DFT results

Calculations on wurtzite GaN with Sc on 16.7% of the cation sites ((0001) film at +2% biaxial strain, one quasi-random Ga40Sc8N48 cell, uniform polarization reversal through the layered hexagonal structure) with r2SCAN+rVV10 yield a spontaneous polarization Ps (half the switched charge along c) of 117.4 μC/cm², a mean anion displacement relative to the cations of 1.153 angstrom and a path-averaged Z* per anion of -3.07 e. With rev-vdW-DF2, we obtain for NiF2 adsorbed on the Ni/Si-terminated NiSi(111) surface (remark: this method missed its lab check; some starts fell apart, so it may be short-lived) an adsorption energy (negative values indicate binding) of -4.41 eV and a ΔEf (vs. Ni(s), HF(g), H2(g)) of -1.85 eV. Calculations on a S–vacancy defect pair (S_Si–V_Si) in silicon (charge +1, spin 1/2, about Cs symmetry, nucleus: Si with 4 Si at 2.35 to 2.36 Å, 3.81 Å from the atom with the most spin) with DD-PBE0 on HSE06 geometries yield a Voronoi spin population of the atom of 0.037 electrons. Calculations on the Σ39 (752)[-111] symmetric tilt grain boundary in bcc Ta with DFT (r2SCAN) yield a distance from the centre of the largest interstitial void to the nearest atomic nucleus of 2.05 angstrom. With optB88-vdW//rev-vdW-DF2, we obtain for cyclo[CCCHCHCH]* → CHCHCHCC* on the Al-terminated (100) slab of RuAl (remark: not checked against measurements) a reaction energy with each species adsorbed separately of 1.26 eV. Calculations on a single gas-phase pair of neutral Ar and Zn atoms (pair energy minus the sum of the isolated-atom energies, lowest state found) with scalar-relativistic Hartree-Fock (remark: not checked against measurements) yield a V(r = 0.5 Å) of 1049.4 eV, a V(r = 0.6 Å) of 567.3 eV, a V(r = 0.7 Å) of 319.1 eV, a V(r = 0.8 Å) of 192.7 eV, a V(r = 0.9 Å) of 123.9 eV and a V(r = 1 Å) of 82.93 eV. With RPBE on r2SCAN+rVV10 geometries, we obtain for single In atom on free-standing graphene with a six-atom vacancy (one ring removed) whose 6 edge atoms are each terminated by one F (remark: not checked against measurements; may not be converged; a trap on the path costs more to leave) a ΔE‡ for passage through the sheet, relative to the landing site of 0.61 eV. Calculations on the Al(100) surface carrying 25.1 adsorbed oxygen atoms per nm², with no termination before adsorption (in-plane supercell area: 1.27 nm2) with r2SCAN+rVV10 (remark: a rebuilt layer, which a real surface needn't reach; from a provisional projection) yield a mean ICOHP per O–Al bond for added O coordinated to 3 Al and lying more than 0.6 Å below at least one of them of -5.53 eV and a mean oxygen–aluminum bond order from ICOBI for added oxygen that is 3-fold coordinated by aluminum and sits over 0.6 Å below at least one of those atoms of 0.50. Calculations on an Al–H defect pair (Al_Hf–H_i) in monoclinic hafnia (total magnetic moment 1 μB for q = -1 and 0 μB for q = -2, metastable configuration at q = -1) with DD-r2SCAN (remark: one charge is never the lowest (negative U); it has rearranged away from the named sites) yield an E(−/2−) - E_VBM of 3.26 eV and an E_CBM - E(−/2−) of 3.32 eV. Calculations on Lu-doped antipolar orthorhombic Pbca ZrO2 with 6.25% Lu on the cation sites and 1.56% charge-compensating O vacancies on the O sites (0 GPa, Zr30Lu2O63 quasirandom supercell, single configuration) with r2SCAN+rVV10 yield an effective coordination of Lu atoms of 6.4, a mean bond length around Lu of 2.218 angstrom, an effective coordination of Zr atoms of 6.7, a mean bond length around Zr of 2.147 angstrom, an effective coordination of O atoms of 3.4 and a mean bond length around O of 2.148 angstrom. With r2SCAN+rVV10, we obtain for near-interface V_O, amorphous HfO2 on 1L WSe2 (layer: amorphous HfO2, distance from interface 2: 2.0 Å, bonded atoms: 3 Hf) (remark: one site in one model; shallow levels aren't counted; the defect moves or rebonds away from this site; a lower structure may be missing) a stable charge state with the Fermi level at the VBM of monolayer WSe2 of 2 e and a charge state with the lowest formation energy for EF at the CBM of ML WSe2 of 0.00 e. With r2SCAN-D4//ωB97X-D3(BJ), we obtain for the dipolar dissociation (DD) channel e + SeO2F2 → F⁻ + [SeO2F]⁺ + e (gas phase, rearranged cation) (remark: not checked against measurements) a 0 K thermochemical threshold energy of 10.89 eV. Calculations on an O atom (bonded to 4 In; 3.29 Å from the defect) at an O vacancy holding two H (charge +2; as one H on metal and a hydroxyl; the missing O was bonded to 4 In; nearest metals In at 2.1 Å, In at 2.5 Å, In at 2.8 Å, In at 2.9 Å and In at 3.5 Å) in amorphous In2O3 with HSE06 on r2SCAN geometries (remark: such values missed their lab check; a learned potential made the glass) yield a ¹⁷O C_Q of -2.37 MHz. With HSE06 + one-dimensional multiphonon theory, we obtain for P substituting for O (P_O) in alpha-aluminum oxide (total magnetic moment 1 μB for q = +2 and 0 μB for q = +1, metastable configuration at q = +1) (remark: one charge is never the lowest (negative U); from an extrapolated curve; depends on where the coupling is taken; such values missed their lab check badly, and real capture can be far faster) a direct multiphonon hole capture cross-section at 300 K, charge state +1 of 3e-22 cm², a direct multiphonon hole capture cross-section at 150 K, charge state +1 of 1.9e-23 cm², a direct multiphonon hole capture cross-section at 450 K, charge state +1 of 1.9e-21 cm², a hole trapping coefficient at 300 K via direct multiphonon emission, trap charge state +1 prior to capture of 2.4e-15 cm³/s and an apparent activation energy Eσ for hole capture at charge +1, from the cross-section near 300 K of 0.11 eV. With CCSD(T)//ωB97X-D3(BJ), we obtain for V(SiH3)Cl3 → VCl3 + SiH3 (gas phase) (remark: not checked against measurements; some of this molecule's thresholds have a large triples correction) a D_0 of 1.55 eV. With transition-state theory on r2SCAN+rVV10, we obtain for the reaction HfCp(NMe2)3 → C11H22HfN3* + H* (by C-H scission; HfCp(NMe2)3 = (cyclopentadienyl)tris(dimethylamido)hafnium) at a full inhibitor layer of CF3COOH (bound by CF3COOH → C2O2F3* + ½ H2; 6.1 per nm²), less one molecule per cell, on bare Cu(111) (1.48 nm² cell, gas at 10 Pa) (remark: not checked against measurements; an unconfirmed saddle; the adsorbed precursor is ionized, so this holds only at about one per cell; the inhibitors move aside, over an unknown barrier; with estimated vibrations) an Arrhenius activation energy for reaction from the adsorbed state (250 °C) of 0.70 eV, a log10 of the attempt frequency for reaction from the adsorbed state in s⁻¹ at 250 °C of 12.7 and a log10 k_fwd (k_fwd in s⁻¹, adsorbed reactant) at 250 °C of 6.0. Calculations on low-k OSG Si-O scission by OH⁻(aq) with N(CH3)4⁺(aq) (cluster model Si(OSiH3)2(CH3)-OSiH3) (3 additional explicit water molecules, 1 M preassociated etchant, associative pathway) with PBE0-D3(BJ)/SMD//B3LYP-D4 (remark: this method missed its lab check; the change with temperature is unreliable) yield a log10 of the per-bond transition state theory rate in s⁻¹ at 80 °C with 1 M preformed etchant complex of 2.2. With DFT (r2SCAN), we obtain for a H–O defect pair (H_i–O_i) in α-quartz silica (most stable configuration of each charge state) (remark: not checked against measurements) an E(0/−) - E_VBM of 2.01 eV, a pressure dependence of the (0/-1) level above EV, d(ET − EV)/dP of 21 meV/GPa and a pressure coefficient of EC − ε(0/-1) of 72 meV/GPa. Calculations on wurtzite AlN with Li on 16.7% of the cation sites and P on 16.7% of the cation sites (stress-free, one quasi-random Al32Li8P8N48 cell) with r2SCAN+rVV10 yield a c-axis longitudinal speed of sound under open-circuit conditions of 9.59 km/s. With PBE0-D3(BJ), we obtain for the gas-phase reaction SiH3(OiPr) → SiH2 + iPrOH (remark: not checked against measurements; the saddle lies below the separated products) an enthalpy of activation at 298 K (one step) of 301.0 kJ/mol and a ΔS‡ (298 K, 1 bar), one step of -4 J/(mol K). Calculations on the etch step *MoOF + *F → MoOF2(g) (the Mo is an adatom, and takes F from the terrace) on Mo(110) with a terrace F density of 8.0 per nm² (in-plane supercell area: 1.12 nm2) with RPBE//r2SCAN+rVV10 (remark: not checked against measurements; other bonds change too; the open-shell product is less sure) yield a reaction energy including product desorption of 2.45 eV, a desorption energy (E_des) of the gas-phase product of 2.12 eV and a desorption energy of the gas-phase product from its most stable adsorbed configuration found of 2.32 eV. Calculations on the gas-phase dissociative ionization e⁻ + AcOnBu → CH3CH2CH2CH2O + CH3CO⁺ + 2 e⁻ (parent molecule: butyl acetate) with PBE0-D3(BJ)//ωB97X-D3(BJ) yield a 0 K thermochemical threshold energy of 11.14 eV. With r2SCAN+rVV10, we obtain for a surface W atom (bonded to 10 W, and to O of the adsorbate; 0.1 Å above the adsorbate-free surface's top heavy atom; one of 2 alike) beside the adsorbed product of the step MoO2Cl* → MoO2* + Cl* (earlier: MoO2Cl2 dissociates at its bond to Cl) on bare W(110) (coverage 0.88 per nm²) (remark: the product may have lower forms) a minimum bond distance r_min(W–W) of 2.67 angstrom, a longest W-W bond distance of 3.20 angstrom and a surface–adsorbate W–O bond length of 2.13 angstrom. Calculations on one Ar atom in hydrogenated amorphous silicon carbonitride (a-SiCN:H, 21 at.% H, Si46N32C26H28 cell) with r2SCAN on r2SCAN+rVV10 geometries (remark: not checked against measurements; the glass is a bond-switching model) yield a median permeation barrier over 5 cells (highest point on the lowest-barrier path through the glass, relative to the free gas) of 2.91 eV and a median diffusion activation energy ED (5 cells, maximum along the most favourable pathway through the glass, measured from the most stable site) of 2.54 eV. Calculations on an O vacancy in a stack of monoclinic HfO2(010) sandwiched between TiN(001) electrodes (interface 2, 2.2 Å from the electrode's outermost plane, site bonded to 4 Hf and 1 Ti, 9.4×10¹³ /cm²) with LAK (remark: one site in one model) yield a Bader electron transfer from the defect to the electrode of 0.16. Calculations on the gas-phase silylation Ir(MeCp)(cod) + SiH4 → Ir(SiH3)(cod) + MeCpH (MeCpH: 1-methylcyclopentadiene, cod: 1,5-cyclooctadiene) with r2SCAN-D4//ωB97X-D3(BJ) (remark: not checked against measurements) yield a relative enthalpy ΔH of the singlet TS in step 1 of 2 at 298 K (separated reactants as zero) of 88.2 kJ/mol. Calculations on N on O's site in amorphous Ga2O3 (at an O site originally bonded to Ga at 1.82 Å, Ga at 1.87 Å, Ga at 2.16 Å) with hybrid DFT (HSE06) (remark: a learned potential made the glass; not checked against measurements, and a related check on crystals missed; one site in one model) yield an E(+/−) - E_VBM of 1.79 eV. Calculations on the gas-phase reaction HfCpCl3 + Si(OH)(OSiH3)3 → HfCp(OH)Cl2 + SiCl(OSiH3)3 (second reactant: a molecular model of a lone silanol; surface modeled: silica) with transition-state theory with Eckart tunneling on ωB97M-V//ωB97X-D3(BJ) (remark: not checked against measurements; another of the model's groups binds in the highest saddle, which may lie too low) yield a log10 rate constant (cm3 molecule-1 s-1, 100 °C, high-P limit) of -23.3, a log10 rate constant (cm3 molecule-1 s-1, 200 °C, high-P limit) of -22.4, a log10 rate constant (cm3 molecule-1 s-1, 300 °C, high-P limit) of -21.7 and a log10 rate constant (cm3 molecule-1 s-1, 400 °C, high-P limit) of -21.2. Calculations on a freestanding (111)-oriented film of cubic ZrO2 (P-43m, 5 cation layers thick) (at +1.5% biaxial strain, bare, held to its symmetry) with r2SCAN on r2SCAN+rVV10 geometries (remark: not checked against measurements) yield an E_rel of the parent bulk at equal strain (ref. unstrained bulk m-phase, P21/c) of 120.9 meV per cation. With r2SCAN with half a core hole, we obtain for an O atom (neighbours Ga at 1.93 Å (which has 4 O), Ga at 2.02 Å (4 O), Zn at 2.07 Å (5 O), In at 2.30 Å (5 O); 2.9 Å from the defect) at an O vacancy (charge +2; the missing O was bonded to 2 Ga and 1 Zn; nearest metals Zn at 2.2 Å, Ga at 2.3 Å, Ga at 2.6 Å, Zn at 3.3 Å and Zn at 3.5 Å) in amorphous In-Ga-Zn oxide (In:Ga:Zn = 1:2:1) (remark: such values missed their lab check; a learned potential made the glass) an O K-edge onset energy relative to that of the same atom in the defect-free cell of -0.25 eV and a change in oxygen K-edge X-ray absorption centroid energy from that of the same atom without the defect of -0.04 eV. Calculations on the gas-phase dissociative electron attachment e⁻ + SiCl2(NMe2)2 → SiCl2(NMe2)⁻ + NMe2 with r2SCAN-D4//ωB97X-D3(BJ) (remark: not checked against measurements) yield a 0 K thermochemical threshold energy of 1.73 eV. With ωB97M-V without VV10//ωB97X-D3(BJ), we obtain for gaseous Ni(PF3) (name: (trifluorophosphine)nickel) (remark: not checked against measurements) an average static electronic dipole polarizability of 8.01 Å3.